DFT results

monoclinic promethium sulfide (PmS2) (space group P2_1/c); r2SCAN; mass density: 5.34 g/cm^3; signed distance to the hull of all other phases (positive above): -31 meV per atom